Computed values

Within r2SCAN+rVV10, a loss peak (mostly the scissor of NH2 bonded to Hf and Si) in the infrared difference spectrum (after less before, reacting groups only, field normal to the surface, 20 cm-1 line width) of the step N-Hf(NH2)(NMe2)2* + NH3 → N-Hf(NH2)2(NMe2)* + HNMe2 (earlier: Hf(NMe2)4 binds at N-H and loses NMe2 as HNMe2, then NH3 replaces the grafted group's NMe2 with NH2, releasing HNMe2) on β-Si3N4(0001) surface terminated with 6.0 NH2 and 6.0 NH per nm² (1.5 nm² per periodic cell) (remark: not checked against measurements; the product may have lower forms) is found to have an infrared (IR) absorption intensity lost per simulation cell, as for one line of the same height of 2.6 km/mol.

A loss peak (mostly the O-H stretch of hydrogen-bonded OH bonded to Si) in the infrared difference spectrum (after less before, reacting groups only, field normal to the surface, 20 cm-1 line width) of the step O-HfCl(OH)2* + H2O → O-Hf(OH)3* + HCl (earlier: HfCl4 binds at O-H and loses Cl as HCl, then H2O replaces the grafted group's Cl with OH, releasing HCl (twice)) on OH-terminated α-cristobalite SiO2(101) with 4.9 single Si-OH groups per nm² (1.6 nm² per periodic cell) was studied in r2SCAN+rVV10 (remark: not checked against measurements; the product may have lower forms), where its infrared (IR) absorption intensity lost per simulation cell, as for one line of the same height equals 180 km/mol.

Within r2SCAN+rVV10, a loss peak (mostly the antisymmetric deformation of CH3 bonded to Si) in the infrared difference spectrum (after less before, reacting groups only, field normal to the surface, 20 cm-1 line width) of the step O-SiMe3* + ZnEt2 → O-ZnEt* + SiMe3Et (earlier: SiMe3(NMe2) binds at O-H and loses NMe2 as HNMe2) on hydroxyl-terminated α-Al2O3(0001) (15.3 μ-OH/nm²) (1.4 nm² per periodic cell) (remark: not checked against measurements; the product may have lower forms) is found to have an infrared (IR) absorption intensity lost per simulation cell, as for one line of the same height of 8.3 km/mol.

A loss peak (mostly the Si-H stretch of SiH bonded to three Si) in the infrared difference spectrum (after less before, reacting groups only, field normal to the surface, 20 cm-1 line width) of the step SiH2Cl2(g) → SiH2Cl* + Cl* (at two bonded surface atoms (bare Si and bare Ge)) on otherwise H-terminated Si(110) (1.3 nm² per periodic cell) was studied in r2SCAN+rVV10 (remark: not checked against measurements; the product may have lower forms), where its infrared (IR) absorption intensity lost per simulation cell, as for one line of the same height equals 27 km/mol.

Within r2SCAN+rVV10, a loss peak (mostly the O-H stretch of hydrogen-bonded OH bonded to Hf) in the infrared difference spectrum (after less before, reacting groups only, field normal to the surface, 20 cm-1 line width) of the step O-H* + HfCl4 → O-HfCl3* + HCl on HfO2 (amorphous, surface OH: 6.7 nm⁻²) (1.2 nm² per periodic cell) (remark: not checked against measurements; one small patch, and a learned potential made the glass; the product may have lower forms) is found to have an infrared (IR) absorption intensity lost per simulation cell, as for one line of the same height of 35 km/mol.

A loss peak (mostly the umbrella of CH3 bonded to C; the higher in wavenumber of 2 such) in the infrared difference spectrum (after less before, reacting groups only, field normal to the surface, 20 cm-1 line width) of the step Et* + H* → C2H6 (earlier: C2H6 dissociates at a bond to H) on pristine Mo(110) (1.1 nm² per periodic cell) was studied in r2SCAN+rVV10 (remark: not checked against measurements; the product may have lower forms), where its infrared (IR) absorption intensity lost per simulation cell, as for one line of the same height equals 3.7 km/mol.